MoRe3Al2B4 (Amm2) / LDA / depth of absorption at 30.4 nm by TDDFT: 27.8 nm / depth of absorption at 58.4 nm by TDDFT: 6.9 nm / reflectance at 30.4 nm by TDDFT: 0.63 % / reflectance at 58.4 nm by TDDFT: 37.5 %
marcasite-type osmium diphosphide, temperature: 300, grain: 50 / Boltzmann equation in r2SCAN / mean lattice thermal conductivity at 300 K by the Boltzmann equation in r2SCAN: 39.10 W/(m K) / lattice thermal conductivity in r2SCAN at 300 K in grains of 50 nm: 12.6 W/(m K)
NaBePO4 (sodium beryllium phosphate) (P21/c) / r2SCAN, of the electrons alone, at long wavelengths / birefringence: 0.012 / refractive index: 1.536 [experimental value: NaBePO4 (beryllonite, P21/c): size of the birefringence = 0.009 (single crystal, at 589 nm), refractive index = 1.56 (mean of principal indices)]
YCd3 (Fm-3m) / phonons alone in r2SCAN, at 300 K / mean free path of electrons at 300 K in r2SCAN: 10.9 nm
Rb2BaHg2F4 (C2/m) / HSE06 / computed least direct gap: 2.85 eV
SrIr2Al (R-3m) / r2SCAN / density: 11.27 g/cm³ / energy above competing phases: 99 meV/atom / cohesive energy: 5.51 eV/atom / states at Fermi level: 0.57 per eV per atom
ScTiN2 (Fd-3m) / r2SCAN / volume: 10.3 Å³/atom
NbPt3 (Pmmn) / r2SCAN / spin polarisation of the current, negative for the minority spin: 0.0 % / lowest plasma frequency of any direction: 2.77 eV / highest plasma frequency of any direction: 4.17 eV / resistivity times mean free path: 15.2 10⁻¹⁶ Ω m² / resistivity times mean free path, along the best axis: 12.0 10⁻¹⁶ Ω m² / resistivity times mean free path, along the worst axis: 26.3 10⁻¹⁶ Ω m²
LiAgO (I4/mmm) / r2SCAN+rVV10 / density: 5.58 g/cm³ / energy above competing phases: 9 meV/atom / cohesive energy: 3.67 eV/atom
Na7CdBC57 (P1), metal: Na / r2SCAN / reduction limit against Na: 0.00 V / capacity for Na of the first step of reduction: 0 mAh/g / oxidation limit against Na: 0.00 V / capacity for Na of the first step of oxidation: 102 mAh/g
ThNBr (thorium nitride bromide) (P4/nmm) / r2SCAN / electronic permittivity: 5.71
CsTl7(TeO3)4 (Pc) / r2SCAN+rVV10 / magnetic moment: 0.00 μB/atom
ScAlF6 (P312), temperature: 300 / r2SCAN / lattice thermal conductivity in its best direction at 300 K by the Boltzmann equation in r2SCAN: 15.67 W/(m K) / lattice thermal conductivity in its worst direction at 300 K by the Boltzmann equation in r2SCAN: 8.30 W/(m K) / ratio of the best direction's lattice thermal conductivity to the worst's at 300 K by the Boltzmann equation in r2SCAN: 1.89 / mean lattice thermal conductivity with one isotope of each element at 300 K by the Boltzmann equation in r2SCAN: 10.75 W/(m K) / mean width of the phonons, as a share of their frequency, at 300 K by the Boltzmann equation in r2SCAN: 1.5 % / free path beyond which half of the heat is carried at 300 K by the Boltzmann equation in r2SCAN: 32.8 nm
Ti2BC (P-3m1) / PBEsol / rise of pressure for each kelvin at fixed volume and 300 K by PBEsol: 2.69 MPa/K
SnS2 (tin(IV) sulfide) (I41/amd) / r2SCAN+rVV10 / volume: 24.6 Å³/atom
RbB2F7 (P-421m) / r2SCAN, of the electrons alone, at long wavelengths / birefringence: 0.012 / refractive index: 1.351
BaTh2C6 (C2/m) / r2SCAN, for the best-conducting or the mean polarisation / energy of the lowest plasmon for the best-conducting or the mean polarisation: 2.76 eV
B2O3 (boron trioxide) (Fdd2) / r2SCAN / density: 1.92 g/cm³ / cohesive energy: 6.67 eV/atom [experimental value: B2O3 (amorphous): density = 1812 kg/m³ (298 K); B2O3 (phase not stated): cohesive energy = 754.43 kcal/mol (single crystal, atomization enthalpy at 298.15 K)]
YIr4Cd (F-43m) / PBE / formation energy: -0.36 eV/atom
BaPdP (P213) / r2SCAN / formation energy: -1.11 eV/atom
CuGaF6 (R-3) / r2SCAN / largest atomic moment: 1.24 μB / magnetisation: 0.00 T / lead of parallel spins over the best other order: -2 meV per magnetic atom
Hg2TeO3 (mercury(I) tellurite) (Pma2) / r2SCAN+rVV10, averaged at 300 K / mean hole mass: 0.86 mₑ
Ba5SrC12O12N12 (R32) / r2SCAN+rVV10 / magnetic moment: 0.00 μB/atom
BaSnI4 (P2/c) / r2SCAN+rVV10 / bulk modulus: 21 GPa
Th3RhAl3Si2 (P-62m) / PBEsol / resistivity at 300 K of a square wire 8 nm wide: 56.3 μΩ cm
HTeO2F (P212121) / r2SCAN+D4 / formation energy: -1.39 eV/atom
ZrIn2 (I41/amd) / r2SCAN / spin polarisation of the current, negative for the minority spin: 0.0 % / lowest plasma frequency of any direction: 3.17 eV / highest plasma frequency of any direction: 3.59 eV / resistivity times mean free path: 25.1 10⁻¹⁶ Ω m² / resistivity times mean free path, along the best axis: 22.4 10⁻¹⁶ Ω m² / resistivity times mean free path, along the worst axis: 33.2 10⁻¹⁶ Ω m²
Cs6LiPb8 (R-3) / r2SCAN+rVV10 / largest atomic moment: 0.06 μB / magnetisation: 0.01 T / size of the spin polarisation at Fermi level: 63 %
Zn2NF (zinc nitride fluoride) (Pmc21) / HSE06 / computed least direct gap: 2.65 eV
GaAlSb2 (R3m), start: r²SCAN / derived from G₀W₀@r2SCAN / computed mismatch between the G0W0 gap and 0.95 eV: 0.25 eV
In3ICl2 (Cmcm) / HSE06 / computed band gap: 1.66 eV
Sc4OsCl4 (C2/c) / r2SCAN+rVV10 / magnetic moment: 0.00 μB/atom